DFT results

Compound  Symmetry  Case  Method  Computed band gap Eg [eV]  expt.
(1 1 0)-oriented TiRh8 surface  I4/mmm, #139  thickness t = 17.1 Å  HSE06 hybrid DFT  0.00  -
W2B (ditungsten boride)  I4/mcm, #140  -  r2SCAN meta-GGA  0.00  band gap 0 eV (a metal, no gap)
TaNbO5  Pmc21, #26  -  LAK  3.28  -
TmPtSb  F-43m  -  LDA+U  0.00  -
(1 0 0)-oriented RuCu5 surface  C2/m, #12  thickness t = 7.7 Å  HSE06 hybrid DFT  0.00  -
Ti2Ni2Al  P4/mbm, #127  -  GGA-PBEsol  0.00  -
B3PAsSb  Cm  (010) surface, 6.8 Å film  MS1  1.01  -
ordered AuBr0.5I0.5  P42cm, #101  sheet, layer count 1  DFT-LDA  1.72  -
(0 0 1)-oriented MgScPt surface  Pnma, #62  thickness t = 8.3 Å  v2-sregTM  0.00  -
HgGeSe  P3m1  -  GGA-PBEsol  0.00  -
Fe4CoPt2Ni  P4mm  (110) surface, 3.8 Å film  r2SCAN meta-GGA  0.00  -
Ga5AlN3Sb3  Cm, #8  -  rev-vdW-DF2  0.00  -